DFT results

With LAK on r2SCAN geometries, we obtain for an In atom (bonded to 6 O; 2.93 Å from the defect) at interstitial H (charge -1; as a hydroxyl; nearest metals Ga at 2.4 Å, Ga at 2.5 Å, In at 2.6 Å, In at 2.9 Å and Ga at 3.3 Å) in amorphous In-Ga-Zn oxide (In:Ga:Zn = 3:2:1) (remark: such values missed their lab check, which had only other elements; a learned potential made the glass; metals trap two of the electrons, and in HSE06 such forms are almost never as stable as charge +1) a ¹¹⁵In quadrupole coupling C_Q (eQV_zz/h) of 132 MHz.

With DFT (r2SCAN), we obtain for an In atom (bonded to 5 O; to 6 O without the defect; 2.41 Å from the defect) at an O vacancy holding one H (charge +1; as H on metal; the missing O was bonded to 3 In and 1 Zn; nearest metals In at 2.0 Å, Zn at 2.0 Å, In at 2.3 Å, In at 2.4 Å and Ga at 3.2 Å) in amorphous indium gallium zinc oxide with an atomic ratio of In:Ga:Zn = 2:1:1 (remark: such values missed their lab check, which had only other elements; a learned potential made the glass) a ¹¹⁵In quadrupole coupling C_Q (eQV_zz/h) of -99 MHz and a η (EFG) of 0.49.

With r2SCAN with semicore states, we obtain for an In atom (bonded to 5 O at 2.07 to 2.23 Å) in amorphous In-Ga oxide (In:Ga = 2:1) (defect-free, quenched sample 8) (remark: such values missed their lab check, which had only other elements; a learned potential made the glass; the sign means little, as η is near 1) a ¹¹⁵In quadrupole coupling C_Q (eQV_zz/h) of 169 MHz.

Calculations on an In atom (bonded to 5 O; to 6 O without the defect; 2.39 Å from the defect) at an O vacancy (charge 0; the missing O was bonded to 3 In and 1 Zn; nearest metals In at 1.2 Å, In at 2.2 Å, In at 2.4 Å, Zn at 2.6 Å and In at 3.6 Å) in indium zinc oxide (amorphous, 2 In per 1 Zn) with HSE06 on r2SCAN geometries (remark: such values missed their lab check, which had only other elements; a learned potential made the glass; it may ionize in a larger cell) yield a ¹¹⁵In quadrupole coupling C_Q (eQV_zz/h) of 271 MHz.